Within MACE-MPA-0 (machine-learned potential), SbBi3 (space group Im-3m, No. 229) is found to have a mean atomic volume of 33.8 Å³ per atom. SrCuSn2Ge (space group I4mm) was studied in PET-OMat-S (machine-learned potential), where its softest optical mode frequency at q = 0 (negative if unstable) equals 66.84 cm⁻¹. Within SCAN+rVV10, TaBAsO (space group P4/nmm, No. 129) (cell parameters taken from VBAsO) is found to have a density of states within about 0.2 eV of the Fermi energy of 0.615 states/eV per atom. ScIr2Co (space group P4/mmm, No. 123) was studied in LDA, where its computed E_gap equals 0.00 eV. In2Ga2STe3 (space group P3m1) was studied in MN12-SX, where its computed E_gap equals 0.77 eV. Within rev-vdW-DF2, SnGeO3 (space group R-3) (+2% uniaxial strain along [11-20]) is found to have a hole effective mass mh* harmonically averaged over directions of 0.614 m₀, a strain energy of 2.804 meV per atom and a σ (uniaxial, tension positive) of 3.120 GPa. Within r2SCAN, Be4FeGe (space group F-43m, No. 216) is found to have a bulk modulus of 159 GPa. BaSiO3 (space group Pm-3m, No. 221) (cell parameters taken from SrSiO3) was studied in LDA, where its electron effective mass m* equals 0.32 m₀.